At the PBEsol+SOC level, Hf4Fe3Ir (space group P4/mmm) shows a magnetization M of 0.10 μ_B/atom.

At the B1WC level, MoClI3 (space group P63mc) (on the lattice of HfClI3) shows a magnetization M of 0.40 μ_B/atom.

At the ωB97X level, Cs2LiCrH6 (space group P-3m1) (spins alternating (10-11) planes) shows a magnetization M of 0.00 μ_B/atom.

According to LDA (VWN), Ti2CrIr2NiIn2 (space group P-4m2) has a magnetization M of 0.14 μ_B/atom.